DFT results

r2SCAN run on glassy InGaZnO4, O atom (bonded to 1 Ga and 2 Zn; 3.16 Å from the defect) at an O vacancy holding one H (charge -1; as H on metal; the missing O was bonded to 1 Ga and 2 Zn; nearest metals Ga at 1.8 Å, Zn at 2.1 Å, In at 2.5 Å, Zn at 3.0 Å and Zn at 3.4 Å) (remark: such values missed their lab check; a learned potential made the glass; metals trap two of the electrons, and in HSE06 such forms are almost never as stable as charge +1; includes a lasting rearrangement of the glass) finished: electric quadrupole coupling constant C_Q of the O-17 nucleus = 5.26 MHz, asymmetry ηQ of the quadrupole coupling tensor = 0.43